Calculated properties

Compound, Symmetry, Case, Theory, Remark, Surface energy [J/m²]
Ti-Zn-Al compound Ti5Zn2Al, I4/mmm, "(1 0 0) face, thickness t = 9.9 Å", DFT-r2SCAN, -, 1.91
Ti2PtSi2, P4/mbm, "(100) surface, 9.3 Å film", DFT-PBEsol, -, 2.28
BaPbCl4, P4/mmm, "(101) surface, 16.3 Å film", DFT-PBEsol, -, 0.18
cesium calcium manganese chloride (CsCaMnCl6), C2, "(1 0 0) face, thickness t = 13.8 Å", DFT-r2SCAN, -, 0.17
Mg-Cu compound MgCu5, C2/m, "(1 0 0) face, thickness t = 3.9 Å", r2SCAN+D3(BJ)-ATM, doubtful: it includes the strain energy of another functional's geometry, 2.03
cesium gallium chloride (CsGaCl3), P-1, "(0 1 0) face, thickness t = 6.6 Å", DFT-r2SCAN, doubtful: it includes the strain energy of another functional's geometry, 0.12
neodymium yttrium sulfide (NdY3S6), P21/m, "(0 0 1) face, thickness t = 10.6 Å", MACE-MPA-0+D3(BJ) (machine-learned potential), -, 1.13
magnesium cadmium selenide (Mg2CdSe3), Cc, "(0 1 0) face, thickness t = 19.0 Å", DFT-r2SCAN, -, 0.46
strontium calcium mercury phosphide (SrCaHgP2), Cmc21, "(0 1 0) face, thickness t = 8.3 Å", MACE-MPA-0 (machine-learned potential), -, 0.71
In3CuAu2Y2Ca(1 1 0), Amm2, thickness t = 7.1 Å, HISS, doubtful: it includes the strain energy of another functional's geometry, 1.16
CaC4O4, I41/amd, "(110) surface, 7.3 Å film", PBEsol+D3(BJ), doubtful: it includes the strain energy of another functional's geometry, 0.58
silver tin antimonide (Ag4SnSb), P4/mmm, "(1 1 0) face, thickness t = 10.5 Å", vdW-DF-cx, doubtful: it includes the strain energy of another functional's geometry, 0.64
TbTlSe2, R-3m, "(11-20) surface, 4.1 Å film", DFT-PBEsol, -, 0.51
Hf-Rh-Ni-Zn compound HfRhNiZn, I-4m2, "(1 0 0) face, thickness t = 6.0 Å", DFT-r2SCAN, -, 2.10
Ag-Cu compound Ag3Cu7, P4/mmm, "(1 0 1) face, thickness t = 8.4 Å", DFT-HSE06, doubtful: it includes the strain energy of another functional's geometry, 1.18
lithium barium phosphide (LiBaP), P-6m2, "(11-20) face, thickness t = 13.1 Å", WC, -, 0.86
manganese copper sulfide (Mn4CuS8), F-43m, "(0 0 1) face, thickness t = 13.8 Å", DFT-r2SCAN, not the ground state, 0.37
ZnLaPS(11-20), R-3m, thickness t = 4.3 Å, MACE-MPA-0 (machine-learned potential), -, 0.54
dinickel silicide(1 0 0), P4/nmm, thickness t = 15.3 Å, DFT-HSE06, doubtful: it includes the strain energy of another functional's geometry, 1.97
CaLa5Au6, Immm, "(001) surface, 15.7 Å film", DFT-r2SCAN, -, 0.77
magnesium cyanamide(11-20), P63/mmc, thickness t = 4.9 Å, r2SCAN+rVV10, -, 1.03
CaInO2Cl, C2/m, "(100) surface, 10.8 Å film", DFT-HSE06, -, 0.75
terbium molybdenum silicide (Tb2Mo3Si4), P21/c, "(0 1 0) face, thickness t = 13.7 Å", DFT-PBEsol, -, 2.28
ruthenium indium oxide (RuInO4), P2/c, "(0 0 1) face, thickness t = 7.8 Å", HSEsol, not the ground state; doubtful: it includes the strain energy of another functional's geometry, 1.51
strontium manganese fluoride (SrMnF6), R-3m, "(11-20) face, thickness t = 3.6 Å", DFT-HSE06, -, 0.20
Hf2Pt3Pd, P4mm, "(110) surface, 7.2 Å film", DFT-HSE06, doubtful: it includes the strain energy of another functional's geometry, 1.52
Ca-Mg-Pt-Al compound CaMgPt2Al, I-4m2, "(1 0 0) face, thickness t = 6.1 Å", DFT-PBEsol, -, 1.16
niobium ruthenium boride (Nb2Ru6B), Fm-3m, "(1 1 1) face, thickness t = 18.2 Å", DFT-r2SCAN, -, 2.85
KZnSb, P-6m2, "(11-20) surface, 9.0 Å film", DFT-PBEsol, -, 0.48
W-Pd-Ag compound WPd2Ag, P4/mmm, "(1 1 0) face, thickness t = 7.9 Å", SevenNet-l3i5 (machine-learned potential), -, 1.15
Ti-Ta-Rh compound Ti2TaRh3, P4/mmm, "(1 1 0) face, thickness t = 6.2 Å", BEEF-vdW, doubtful: it includes the strain energy of another functional's geometry, 2.06
Zr-Ga-Sn compound Zr5GaSn2, I4/mcm, "(1 0 0) face, thickness t = 11.1 Å", DFT-HSE06, doubtful: it includes the strain energy of another functional's geometry, 1.73